Computed values

* CdGeCl₆ [R3]: PBE+D3(BJ) formation enthalpy -1.0 eV atom⁻¹